Relaxed structures from a DFT study of Ni at the Σ9 (221)[1-10] symmetric tilt grain boundary in bcc Mo

They can include metastable forms and reference structures, such as a clean host or a free molecule. Learned potentials proposed many of the starting structures, and made any amorphous part.

A periodic cell (Mo143Ni), relaxed in r2SCAN with the first 21 atoms held:
144
Lattice="6.6838 6.6838 0 -6.6838 6.6838 0 0 0 25.7116" pbc="T T T"
Mo -2.228 5.874 0.525
Mo 2.228 5.874 0.525
Mo 0 12.558 0.525
Mo 0 4.36 0.55
Mo -2.228 11.044 0.55
Mo 2.228 11.044 0.55
Mo -2.228 2.847 0.97
Mo 2.228 2.847 0.97
Mo 0 9.531 0.97
Mo 0 1.44 1.784
Mo -2.228 8.124 1.784
Mo 2.228 8.124 1.784
Mo -2.228 5.255 23.908
Mo 2.228 5.255 23.908
Mo 0 11.939 23.908
Mo -4.456 6.87 24.622
Mo 0 6.87 24.622
Mo 4.456 6.87 24.622
Mo 0 1.664 24.924
Mo -2.228 8.348 24.924
Mo 2.228 8.348 24.924
Mo -4.456 6.612 2.279
Mo 0 6.613 2.277
Mo 4.456 6.612 2.277
Mo -2.227 5.048 2.837
Mo 2.228 5.049 2.839
Mo -0.002 11.733 2.837
Mo 2.228 10.284 3.248
Mo 0.001 3.6 3.25
Mo -2.229 10.284 3.25
Mo -4.456 8.803 3.805
Mo -0.001 8.803 3.805
Mo 4.457 8.803 3.805
Mo 0 0.65 4.366
Mo -2.229 7.334 4.367
Mo 2.227 7.334 4.366
Mo -4.456 5.832 4.873
Mo 0 5.831 4.877
Mo 4.456 5.832 4.877
Mo -2.228 4.34 5.391
Mo 2.227 4.341 5.393
Mo -0.001 11.025 5.391
Mo 0.003 2.856 5.92
Mo -2.23 9.54 5.92
Mo 2.228 9.538 5.916
Mo -4.457 8.059 6.441
Mo -0.003 8.056 6.439
Mo 4.457 8.056 6.439
Mo -2.229 6.566 6.976
Mo 2.228 6.564 6.977
Mo 0.001 13.251 6.976
Mo -4.455 5.083 7.502
Mo 0.002 5.082 7.503
Mo 4.455 5.082 7.503
Mo -2.221 3.589 8.007
Mo 2.228 3.595 8.024
Mo -0.006 10.272 8.006
Mo 0.003 2.114 8.538
Mo -2.232 8.798 8.538
Mo 2.228 8.797 8.518
Mo -4.456 7.31 9.069
Mo -0.007 7.297 9.076
Mo 4.463 7.297 9.077
Mo -2.226 5.819 9.594
Mo 2.228 5.829 9.599
Mo -0.002 12.502 9.594
Mo 2.228 11.026 10.097
Mo -0.011 4.353 10.176
Mo -2.216 11.037 10.176
Mo -2.232 2.85 10.624
Mo 2.228 2.876 10.647
Mo 0.003 9.534 10.623
Mo 2.228 8.102 11.037
Mo -0.002 1.445 11.063
Mo -2.223 8.129 11.063
Mo -4.456 6.543 11.691
Mo -0.015 6.498 11.764
Mo 4.472 6.498 11.765
Mo -2.303 4.983 12.078
Mo 2.228 5.049 12.083
Mo 0.076 11.667 12.077
Mo 0.021 0.768 13.38
Mo -2.22 2.313 13.382
Mo 2.227 2.31 13.416
Mo -2.249 7.451 13.38
Mo 2.228 7.572 13.38
Mo -0.01 8.996 13.38
Mo -0.005 3.829 13.843
Mo -2.225 10.513 13.845
Ni 2.228 10.448 14.158
Mo 2.227 5.255 14.633
Mo -2.212 5.232 14.669
Mo -0.017 11.915 14.667
Mo -4.457 6.694 15.12
Mo 0.009 6.767 15.13
Mo 4.447 6.769 15.13
Mo 0.005 1.627 15.684
Mo -2.234 8.31 15.682
Mo 2.227 8.296 15.728
Mo -2.241 3.073 16.111
Mo 2.227 3.065 16.105
Mo 0.012 9.757 16.111
Mo -4.456 4.561 16.695
Mo 0.004 4.555 16.653
Mo 4.452 4.555 16.652
Mo -2.227 6.024 17.225
Mo 2.227 6.016 17.222
Mo -0.004 12.708 17.225
Mo -4.457 7.527 17.726
Mo -0.006 7.524 17.735
Mo 4.46 7.524 17.735
Mo -0.003 2.335 18.244
Mo -2.228 9.019 18.244
Mo 2.227 9.017 18.262
Mo -2.222 3.818 18.778
Mo 2.227 3.818 18.773
Mo -0.007 10.501 18.778
Mo -4.457 5.305 19.308
Mo 0.002 5.302 19.299
Mo 4.452 5.301 19.299
Mo 0 0.111 19.834
Mo -2.229 6.794 19.834
Mo 2.227 6.795 19.834
Mo -4.456 8.279 20.355
Mo -0.002 8.278 20.359
Mo 4.457 8.278 20.359
Mo 0 3.088 20.87
Mo -2.23 9.772 20.87
Mo 2.227 9.774 20.873
Mo -2.228 4.566 21.392
Mo 2.227 4.564 21.39
Mo -0.002 11.25 21.392
Mo -4.457 6.066 21.937
Mo -0.001 6.065 21.937
Mo 4.455 6.065 21.936
Mo -0.001 0.859 22.449
Mo -2.229 7.543 22.448
Mo 2.227 7.542 22.448
Mo -2.229 2.34 23.011
Mo 2.228 2.341 23.011
Mo -0.001 9.024 23.012
Mo -0.001 3.825 23.496
Mo -2.23 10.51 23.495
Mo 2.228 10.509 23.495

A slab (Mo143Ni), relaxed in r2SCAN with the first 21 atoms held:
144
Lattice="6.6838 6.6838 0 -6.6838 6.6838 0 0 0 37.46" pbc="T T F"
Mo -2.228 5.254 17.166
Mo 2.228 5.254 17.166
Mo 0 11.938 17.166
Mo -4.456 6.879 17.912
Mo 0 6.879 17.912
Mo 4.456 6.879 17.912
Mo 0 1.674 18.195
Mo -2.228 8.359 18.195
Mo 2.228 8.358 18.195
Mo 0 4.345 19.529
Mo -2.228 5.859 19.489
Mo 2.228 5.86 19.489
Mo -2.228 11.029 19.529
Mo 2.228 11.029 19.529
Mo 0 12.543 19.489
Mo -2.228 2.831 19.951
Mo 2.228 2.831 19.951
Mo 0 9.515 19.951
Mo 0 1.417 20.765
Mo -2.228 8.102 20.765
Mo 2.228 8.101 20.765
Mo 0.005 0.924 6.506
Mo -2.233 7.608 6.506
Ni 2.228 7.741 6.664
Mo -2.169 2.355 6.944
Mo -0.059 9.039 6.944
Mo 2.228 2.348 6.958
Mo -0.012 3.867 7.424
Mo 2.228 10.509 7.445
Mo -2.217 10.551 7.424
Mo 2.228 5.313 7.834
Mo -2.233 5.327 7.862
Mo 0.005 12.011 7.862
Mo -4.456 6.781 8.314
Mo 0.038 6.802 8.294
Mo 4.418 6.802 8.294
Mo 0.004 1.585 8.876
Mo -2.233 8.268 8.876
Mo 2.228 8.29 8.92
Mo -2.221 3.058 9.399
Mo 2.228 3.076 9.406
Mo -0.008 9.742 9.399
Mo -4.456 4.566 9.912
Mo -0.005 4.561 9.91
Mo 4.461 4.561 9.91
Mo -2.22 6.048 10.446
Mo 2.228 6.05 10.432
Mo -0.008 12.732 10.446
Mo -4.456 7.536 10.98
Mo -0.004 7.536 10.98
Mo 4.46 7.536 10.98
Mo 0.002 2.348 11.538
Mo -2.23 9.032 11.538
Mo 2.228 9.031 11.537
Mo 2.228 3.837 12.044
Mo -2.227 3.834 12.053
Mo -0.001 10.518 12.053
Mo -4.456 5.322 12.557
Mo 0 5.327 12.562
Mo 4.455 5.327 12.562
Mo 0 0.125 13.099
Mo -2.228 6.809 13.099
Mo 2.228 6.805 13.096
Mo -4.456 8.285 13.629
Mo 0.002 8.287 13.624
Mo 4.454 8.287 13.624
Mo 0.001 3.095 14.128
Mo -2.229 9.779 14.128
Mo 2.228 9.779 14.135
Mo -2.228 4.569 14.645
Mo 2.228 4.57 14.646
Mo 0 11.253 14.645
Mo -4.456 6.062 15.195
Mo 0.001 6.061 15.197
Mo 4.455 6.061 15.196
Mo -0.001 0.858 15.711
Mo -2.227 7.542 15.711
Mo 2.228 7.544 15.712
Mo -2.227 2.338 16.268
Mo 2.228 2.339 16.267
Mo -0.001 9.022 16.268
Mo 0 3.828 16.748
Mo -2.228 10.512 16.748
Mo 2.228 10.513 16.747
Mo -4.456 6.59 21.269
Mo 0 6.591 21.269
Mo 4.456 6.591 21.27
Mo -2.228 5.026 21.813
Mo 2.228 5.025 21.813
Mo 0 11.709 21.813
Mo 0 3.574 22.231
Mo -2.228 10.258 22.231
Mo 2.228 10.258 22.231
Mo -4.456 8.778 22.796
Mo 0 8.778 22.796
Mo 4.456 8.778 22.795
Mo 0 0.629 23.349
Mo -2.228 7.313 23.349
Mo 2.228 7.313 23.35
Mo -4.456 5.81 23.847
Mo 0 5.81 23.847
Mo 4.456 5.81 23.847
Mo -2.228 4.325 24.363
Mo 2.228 4.325 24.363
Mo 0 11.009 24.363
Mo 0 2.848 24.899
Mo -2.228 9.532 24.899
Mo 2.228 9.532 24.899
Mo -4.456 8.042 25.413
Mo 0 8.042 25.414
Mo 4.455 8.042 25.414
Mo -2.228 6.549 25.931
Mo 2.228 6.549 25.931
Mo 0 13.233 25.931
Mo -4.456 5.06 26.486
Mo 0 5.06 26.486
Mo 4.455 5.06 26.486
Mo -2.228 3.57 27.018
Mo 2.228 3.57 27.018
Mo 0 10.254 27.018
Mo 0 2.081 27.551
Mo -2.228 8.765 27.551
Mo 2.228 8.765 27.551
Mo -4.456 7.27 28.061
Mo -0.001 7.27 28.061
Mo 4.455 7.27 28.061
Mo -2.228 5.794 28.597
Mo 2.227 5.794 28.597
Mo -0.001 12.478 28.597
Mo -0.001 4.313 29.167
Mo -2.228 10.997 29.167
Mo 2.227 10.997 29.167
Mo -2.229 2.855 29.606
Mo 2.227 2.855 29.606
Mo 0 9.539 29.606
Mo -0.001 1.388 30.042
Mo -2.228 8.072 30.042
Mo 2.227 8.072 30.042
Mo -4.457 6.561 30.512
Mo -0.001 6.561 30.512
Mo 4.455 6.561 30.512
Mo -2.229 5.134 30.969
Mo 2.227 5.134 30.969
Mo -0.001 11.818 30.969

A slab (Mo143Ni), relaxed in r2SCAN with the first 21 atoms held:
144
Lattice="6.6838 6.6838 0 -6.6838 6.6838 0 0 0 37.46" pbc="T T F"
Mo -2.228 5.254 17.166
Mo 2.228 5.254 17.166
Mo 0 11.938 17.166
Mo -4.456 6.879 17.912
Mo 0 6.879 17.912
Mo 4.456 6.879 17.912
Mo 0 1.674 18.195
Mo -2.228 8.359 18.195
Mo 2.228 8.358 18.195
Mo 0 4.345 19.529
Mo -2.228 5.859 19.489
Mo 2.228 5.86 19.489
Mo -2.228 11.029 19.529
Mo 2.228 11.029 19.529
Mo 0 12.543 19.489
Mo -2.228 2.831 19.951
Mo 2.228 2.831 19.951
Mo 0 9.515 19.951
Mo 0 1.417 20.765
Mo -2.228 8.102 20.765
Mo 2.228 8.101 20.765
Mo 0 0.929 6.494
Mo -2.228 7.613 6.494
Mo 2.228 7.613 6.494
Mo -2.228 2.35 6.952
Mo 2.228 2.35 6.952
Mo 0 9.034 6.952
Mo 0 3.865 7.424
Mo -2.228 10.549 7.424
Mo 2.228 10.549 7.424
Mo -2.228 5.331 7.859
Mo 2.228 5.331 7.859
Mo 0 12.015 7.859
Mo -4.456 6.792 8.299
Mo 0 6.792 8.299
Mo 4.456 6.792 8.299
Mo 0 1.589 8.869
Mo -2.228 8.273 8.869
Mo 2.228 8.272 8.869
Mo -2.228 3.066 9.407
Mo 2.228 3.066 9.407
Mo 0 9.75 9.407
Mo -4.456 4.557 9.911
Mo 0 4.557 9.911
Mo 4.456 4.557 9.911
Mo -2.228 6.05 10.45
Mo 2.228 6.05 10.45
Mo 0 12.734 10.45
Mo -4.456 7.539 10.978
Mo 0 7.539 10.978
Mo 4.456 7.539 10.978
Mo 0 2.345 11.538
Mo -2.228 9.029 11.538
Mo 2.228 9.029 11.538
Mo -2.228 3.833 12.051
Mo 2.228 3.833 12.051
Mo 0 10.517 12.051
Mo -4.456 5.326 12.56
Mo 0 5.326 12.56
Mo 4.456 5.326 12.56
Mo 0 0.123 13.099
Mo -2.228 6.807 13.099
Mo 2.228 6.807 13.099
Mo -4.456 8.284 13.627
Mo 0 8.284 13.627
Mo 4.456 8.284 13.627
Mo 0 3.094 14.129
Mo -2.228 9.778 14.129
Mo 2.228 9.778 14.13
Mo -2.228 4.568 14.646
Mo 2.228 4.568 14.645
Mo 0 11.252 14.646
Mo -4.456 6.059 15.197
Mo 0 6.059 15.197
Mo 4.456 6.059 15.197
Mo 0 0.858 15.712
Mo -2.228 7.542 15.712
Mo 2.228 7.542 15.712
Mo -2.228 2.338 16.265
Mo 2.228 2.339 16.266
Mo 0 9.022 16.265
Mo 0 3.828 16.749
Mo -2.228 10.512 16.749
Mo 2.228 10.511 16.75
Mo -4.456 6.591 21.266
Mo 0.001 6.591 21.27
Mo 4.455 6.591 21.27
Mo -2.23 5.026 21.814
Mo 2.228 5.026 21.81
Mo 0.002 11.709 21.814
Mo -0.002 3.574 22.23
Mo -2.226 10.258 22.23
Mo 2.228 10.258 22.232
Mo -4.456 8.781 22.789
Mo 0 8.778 22.796
Mo 4.456 8.778 22.796
Mo 0 0.629 23.352
Mo -2.228 7.313 23.352
Mo 2.228 7.314 23.351
Mo -4.456 5.811 23.849
Mo 0.003 5.809 23.845
Mo 4.453 5.809 23.845
Mo -2.23 4.323 24.362
Mo 2.228 4.324 24.365
Mo 0.002 11.007 24.362
Mo -0.003 2.847 24.899
Mo -2.225 9.531 24.899
Mo 2.228 9.534 24.906
Mo -4.456 8.043 25.405
Mo 0.003 8.04 25.417
Mo 4.453 8.04 25.417
Mo -2.214 6.544 25.918
Mo 2.228 6.547 25.932
Mo -0.014 13.228 25.918
Mo -4.456 5.067 26.493
Mo -0.01 5.057 26.493
Mo 4.466 5.057 26.493
Mo -2.24 3.562 27.033
Mo 2.228 3.581 27.019
Mo 0.012 10.246 27.033
Mo -0.003 2.071 27.555
Mo 2.228 8.749 27.55
Mo -2.225 8.755 27.555
Mo -4.456 7.314 27.956
Mo 0.009 7.258 28.071
Mo 4.448 7.258 28.071
Mo -2.265 5.813 28.589
Mo 2.228 5.768 28.594
Mo 0.038 12.497 28.589
Mo -0.027 4.301 29.177
Mo -2.201 10.985 29.177
Mo 2.228 10.97 29.255
Mo -2.219 2.85 29.631
Mo 2.228 2.798 29.579
Mo -0.009 9.534 29.631
Mo -0.014 1.353 30.038
Mo -2.214 8.037 30.038
Mo 2.228 8.085 30.05
Ni -4.456 6.656 30.284
Mo 0.004 6.522 30.511
Mo 4.452 6.522 30.512
Mo -2.299 5.145 30.922
Mo 2.228 5.097 30.945
Mo 0.07 11.829 30.922

A slab (Mo143Ni), relaxed in r2SCAN with the first 21 atoms held:
144
Lattice="6.6838 6.6838 0 -6.6838 6.6838 0 0 0 37.46" pbc="T T F"
Mo -2.228 5.254 17.166
Mo 2.228 5.254 17.166
Mo 0 11.938 17.166
Mo -4.456 6.879 17.912
Mo 0 6.879 17.912
Mo 4.456 6.879 17.912
Mo 0 1.674 18.195
Mo -2.228 8.359 18.195
Mo 2.228 8.358 18.195
Mo 0 4.345 19.529
Mo -2.228 5.859 19.489
Mo 2.228 5.86 19.489
Mo -2.228 11.029 19.529
Mo 2.228 11.029 19.529
Mo 0 12.543 19.489
Mo -2.228 2.831 19.951
Mo 2.228 2.831 19.951
Mo 0 9.515 19.951
Mo 0 1.417 20.765
Mo -2.228 8.102 20.765
Mo 2.228 8.101 20.765
Mo 0 0.929 6.494
Mo -2.228 7.613 6.494
Mo 2.228 7.613 6.494
Mo -2.228 2.351 6.952
Mo 2.228 2.35 6.951
Mo 0 9.034 6.952
Mo 0 3.865 7.424
Mo -2.228 10.549 7.424
Mo 2.228 10.549 7.424
Mo -2.228 5.331 7.859
Mo 2.228 5.331 7.858
Mo 0 12.015 7.859
Mo -4.456 6.792 8.299
Mo 0 6.792 8.299
Mo 4.456 6.792 8.299
Mo 0 1.589 8.868
Mo -2.228 8.273 8.868
Mo 2.228 8.272 8.868
Mo -2.228 3.066 9.406
Mo 2.228 3.066 9.406
Mo 0 9.75 9.406
Mo -4.456 4.557 9.911
Mo 0 4.557 9.911
Mo 4.456 4.557 9.911
Mo -2.228 6.05 10.45
Mo 0 12.734 10.45
Mo 2.228 6.05 10.45
Mo -4.456 7.539 10.977
Mo 0 7.539 10.977
Mo 4.456 7.539 10.977
Mo 0 2.345 11.538
Mo -2.228 9.029 11.538
Mo 2.228 9.029 11.538
Mo -2.228 3.833 12.051
Mo 2.228 3.833 12.051
Mo 0 10.517 12.051
Mo -4.456 5.326 12.56
Mo 0 5.326 12.56
Mo 4.456 5.326 12.56
Mo 0 0.123 13.098
Mo -2.228 6.807 13.098
Mo 2.228 6.807 13.099
Mo -4.456 8.284 13.627
Mo 0 8.284 13.627
Mo 4.456 8.284 13.627
Mo 0 3.094 14.129
Mo -2.228 9.778 14.129
Mo 2.228 9.778 14.129
Mo -2.228 4.568 14.645
Mo 2.228 4.569 14.645
Mo 0 11.252 14.644
Mo -4.456 6.059 15.197
Mo 0 6.059 15.197
Mo 4.456 6.059 15.197
Mo 0 0.858 15.712
Mo -2.228 7.542 15.712
Mo 2.228 7.542 15.712
Mo -2.228 2.339 16.264
Mo 2.228 2.339 16.264
Mo 0 9.023 16.264
Mo 0 3.827 16.748
Mo -2.228 10.512 16.748
Mo 2.228 10.512 16.748
Mo -4.456 6.593 21.268
Mo -0.001 6.591 21.267
Mo 4.457 6.591 21.267
Mo -2.229 5.026 21.814
Mo 2.228 5.024 21.812
Mo 0.001 11.71 21.814
Mo 0.002 3.574 22.232
Mo -2.229 10.258 22.232
Mo 2.228 10.26 22.227
Mo -4.456 8.776 22.796
Mo 0 8.779 22.794
Mo 4.456 8.779 22.794
Mo 0.002 0.627 23.347
Mo -2.229 7.311 23.347
Mo 2.228 7.313 23.348
Mo 0 5.808 23.845
Mo 4.456 5.808 23.845
Mo -4.456 5.81 23.854
Mo -2.228 4.323 24.364
Mo 2.228 4.327 24.369
Mo 0.001 11.007 24.364
Mo 0.003 2.842 24.899
Mo -2.231 9.526 24.899
Mo 2.228 9.531 24.894
Mo -4.456 8.036 25.413
Mo -0.008 8.037 25.408
Mo 4.465 8.037 25.408
Mo -2.219 6.547 25.942
Mo 2.228 6.555 25.931
Mo -0.009 13.231 25.942
Mo -4.456 5.064 26.488
Mo -0.001 5.056 26.488
Mo 4.457 5.056 26.488
Mo -2.23 3.559 27.031
Mo 2.228 3.559 27.015
Mo 0.003 10.243 27.031
Mo 2.228 8.78 27.472
Mo 0.005 2.075 27.555
Mo -2.233 8.759 27.555
Mo -4.456 7.252 28.054
Mo 0.025 7.277 28.075
Mo 4.431 7.277 28.075
Mo -2.23 5.787 28.603
Mo 2.228 5.786 28.58
Mo 0.002 12.471 28.603
Mo 2.228 10.923 29.149
Mo -0.006 4.319 29.163
Mo -2.221 11.003 29.163
Mo -2.2 2.855 29.625
Mo 2.228 2.871 29.619
Mo -0.028 9.539 29.625
Ni 2.228 8.088 29.829
Mo 0.004 1.388 30.04
Mo -2.231 8.072 30.04
Mo -4.456 6.548 30.499
Mo -0.01 6.546 30.492
Mo 4.467 6.546 30.492
Mo 2.228 5.172 30.934
Mo -2.233 5.126 30.97
Mo 0.006 11.81 30.97
